DFT results

DFT-r2SCAN run on Ti2CuN (No. 194) finished: volume = 12 A^3/atom
DFT-r2SCAN run on beryllium imide (No. 31) finished: ΔEf = -0.8 eV/atom